{"formula": "amorphous InGaZnO4 (a-InGaZnO4)", "case": "O atom (bonded to 1 In and 3 Zn; 3.97 Å from the defect) at interstitial H (charge +1; as a hydroxyl; nearest metals Ga at 2.3 Å, Zn at 2.4 Å, Zn at 2.6 Å, In at 2.8 Å and In at 2.8 Å)", "xc": "r²SCAN", "remark": "such values missed their lab check; a learned potential made the glass; includes a lasting rearrangement of the glass", "quadrupole coupling C_Q of ¹⁷O [MHz]": 4.70, "field-gradient asymmetry η": 0.52}